r²SCAN+SOC predicts that wurtzite CdSe in P63mc (remark: without LO-TO splitting) has a highest zone-center phonon of 184 cm⁻¹.